DFT results

Q: What does r²SCAN, initial state alone give for Al3VO6 [R3] (element: V)?
A: The site-averaged V 2p3/2 BE (initial-state approximation) is 512.17 eV and the maximum V 2p3/2 BE difference between sites (initial-state estimate) is 0.00 eV.